Simulation summary

La2Ru12Si7 in #174
functional: r²SCAN
formation energy from the elements: -0.57 eV/atom

BaLi2O7Pa2 in #139
functional: r²SCAN
formation energy from the elements: -3.31 eV/atom